Within DFT (LDA), AgAl4 (R-3m) (on the lattice of CoAl4) is found to have a calculated band gap of 0.00 eV.
Within PET-OMAD-S (machine-learned potential), orthorhombic PtBiTe (Pmn2<sub>1</sub>, no. 31) (+1.6% strain applied along the [001] axis) (remark: without LO-TO splitting) is found to have a highest zone-center phonon of 158 cm⁻¹.